DFT results

Crystal; Space group; Case; Theory; Remark; Result; experiment
In2GaAlSb4; Pm, #6; -; PET-OMAD-S (machine-learned potential); without LO-TO splitting; ω_max(Γ) 306 cm^-1; -
CdHgBr4; -; sheet; DFT (PBEsol); -; conduction band minimum below the vacuum level 4.70 eV; -
LiMgSn; P6_3/mmc, #194; -; PET-OMAD-S (machine-learned potential); -; "Hill shear modulus 16.39 GPa; modulus of elasticity (Hill average) 42.70 GPa; C11 65.99 GPa; C12 42.48 GPa; C13 10.56 GPa; C33 69.07 GPa"; -
In2PAs; C2, #5; -; GFN1-xTB (tight binding); -; lowest ω_opt(Γ) (< 0 if imaginary) 30.71 cm^-1; -
Ta2NbWO8; Imm2, #44; +0.8% biaxial strain in the (001) plane; DFT (PBEsol); -; "largest O–ligand distance in the first coordination shell 2.121 Å; out-of-plane strain ε_⊥ for the (001) orientation -0.863 %"; -
Cd2SeTe; P-6m2, #187; -; SevenNet-0 (machine-learned potential); -; V/N 26.8 A^3/atom; -
LaScB2S6; R-3; on the lattice of LuScB2S6; r2SCAN meta-GGA; -; effective mass of electrons 0.84 m₀; -
SiGe; Pmma, #51; -2% biaxial strain in the (010) plane; PET-OMAD-S (machine-learned potential); -; V/N 20.7 A^3/atom; -
tetragonal Sr3Ru2O7; -; -; PW91; -; calculated bandgap energy 0.00 eV; -
CdZn5S4Se2; P3m1, #156; -; PBEsol+D3(BJ); doubtful: it includes the strain energy of another functional's geometry; formation energy -0.71 eV/atom; -
PtCu; Pm-3m, #221; -; r2SCAN meta-GGA; -; "density ρ 16.00 g/cm3; nearest-neighbor distance averaged over all atoms 2.593 Å; lattice parameter a 2.994 Å; smallest separation between any platinum atom and another atom 2.593 Å"; PtCu (hongshiite, R-3m): density 15.75 g/cm³
Ba3TaTi2O9; P4/mmm; +2% biaxial strain in the (001) plane; DFT (PBEsol); -; V/N 13.3 A^3/atom; -
Janus SnSSe; -; +3.6% uniaxial strain along [11-20]; PET-MAD-S 1.6+D3(BJ) (machine-learned potential); -; V/N 24.7 A^3/atom; -
Pb3Hf2O7; I4/mmm, #139; -; DFT (PBEsol); -; formation energy -2.26 eV/atom; -
Cs2Ge2Cl3I3; P-4m2; -; r2SCAN meta-GGA; -; effective mass of electrons 0.12 m₀; -
SbBNAs; R3m, #160; -; PBE+D3(BJ); -; formation energy 0.14 eV/atom; -
In3As2Sb; P3m1, #156; -; r2SCAN meta-GGA; -; V/N 30.5 A^3/atom; -
HfTiGe2Si2; F222; -; DFT (PBE); without LO-TO splitting; ω_max(Γ) 322 cm^-1; -
PtAgCu4; Cm, #8; -; PET-OMat-S (machine-learned potential); -; V/N 13.5 A^3/atom; -
Yb3YNi4Sb4; P-43m, #215; at 12 GPa; r2SCAN meta-GGA; -; "average DOS within approximately ±0.4 eV of the Fermi level 1.583 states/eV per atom; spin polarisation of the electronic states near the Fermi level -61.76 %; largest on-site spin moment 0.478 Bohr magnetons"; -
ZrSiO4; Pmc2_1, #26; -; DFT (PBE); -; "density ρ 2.884 g/cm3; nearest-neighbor distance averaged over all atoms 1.759 Å; lattice parameter a 5.990 Å; lattice parameter b 8.289 Å; length of lattice vector c 4.251 Å; avg. NN distance at the Zr site (4 neighbors) 2.037 Å"; ZrSiO4 (zircon, I41/amd): density 4.68 g/cm³ (298 K, approximate)
CaCuSnO4; I4mm, #107; at 3 GPa; MACE-MPA-0 (machine-learned potential); -; V/N 11.9 A^3/atom; -
LiAgClBr; P4/mmm, #123; +1.2% biaxial strain in the (100) plane; PBE0@PBE; -; calculated bandgap energy 3.36 eV; -
OsNi2Si; Fm-3m; -; LAK; -; "average DOS within approximately ±0.2 eV of the Fermi level 0.827 states/eV per atom; ⟨v_F⟩ 2.419 10⁵ m/s"; -
Mo2As2O; R-3m, #166; -; LAK; -; V/N 20.8 A^3/atom; -
LuIn2GaO6; P-6m2, #187; -; r2SCAN meta-GGA; -; calculated bandgap energy 2.08 eV; -
PbSnTe2; R-3m, #166; -; DFT-LDA; -; "lattice parameter a 4.447 Å; length of lattice vector c 21.82 Å; density ρ 7.747 g/cm3; nearest-neighbor distance averaged over all atoms 3.130 Å"; -
PbSrTa2O6; P4/mmm, #123; on the lattice of BaSrTa2O6; DFT (PBEsol); -; average DOS within approximately ±0.2 eV of the Fermi level 0.372 states/eV per atom; -
V2S5; Cmmm, #65; at 1 GPa; DFT (PBE); -; V/N 21.7 A^3/atom; -
Sc2Sn2O7; Fd-3m; at 12 GPa; HSEsol; -; calculated minimum direct band gap 4.708 eV; -
InGa2AlO6; R3, #146; -; MACE-MPA-0 (machine-learned potential); -; "C44 72.32 GPa; Poisson's ratio from the Hill-averaged bulk and shear moduli 0.307; polycrystalline P-wave velocity 7.013 km/s; speed of sound (shear waves, polycrystal) 3.704 km/s; Debye temperature from elastic constants 564.8 K"; -
Pt2CuIn; P4/mmm, #123; -; MACE-MPA-0 (machine-learned potential); -; formation energy -0.37 eV/atom; -